First-principles data

Experiment gives HfO2 (PbCl2 type, Pnma) a bulk modulus of 340 GPa. Calculations on orthorhombic hafnium dioxide (HfO$_2$) (Pbca) with r2SCAN meta-GGA yield a B$_0$ of 216 GPa.
With r2SCAN meta-GGA, we obtain for Ir8Zn24B (P-1) an atomic volume of 14 Å³ per atom.
Calculations on a hexagonal HgXe$_{35}$(0001) slab (P-6m2) with r2SCAN+rVV10 yield a surface energy γ of 0.1 J/m2.
With r2SCAN+rVV10, we obtain for orthorhombic Sr$_3$As$_4$ (Fdd2) a net magnetic moment μ of 0.0 Bohr magnetons per atom.
Calculations on hexagonal Sc$_3$Hf$_2$B$_4$N$_3$ (P6$_3$/mmc) with r2SCAN meta-GGA yield a B$_0$ of 229 GPa.
With r2SCAN+rVV10, we obtain for a monoclinic La$_4$Si$_2$AsO$_8$Cl(100) slab (P2$_1$/m) (remark: about 0.7 eV less on a face of like energy) an ionisation potential from a semi-local functional of 4.23 eV and an electron affinity (semilocal DFT) of 1.85 eV.
With r2SCAN meta-GGA, we obtain for orthorhombic AgCr$_2$F$_7$ (Imma) a calculated density of 4.13 g/cm3, an energy above the convex hull of competing phases of 22 meV per atom and a cohesive energy of 4.31 eV per atom.
Calculations on K8PdI6 (Fm-3m) with r2SCAN+rVV10 yield a ΔE$_f$ of -1.3 eV per atom.